Calculated properties

Compound & System & Functional & Remark & Se binding energy with E$_{F}$ at midgap of a-InGaZnO$_{4}$ (free-atom reference, positive = bound) [eV] \\
\hline
Se-decorated O vacancy near the interface of amorphous Al$_{2}$O$_{3}$ on amorphous InGaZnO$_{4}$ & 0.2 angstroms inside the InGaZnO$_{4}$ (amorphous) from interface 1 & HSE & one site in one model; a lower structure may be missing; the passivant doesn't stay bonded at the defect; includes a wider rearrangement of the stack; its depth differs with its charge; not checked against measurements & 3.25 \\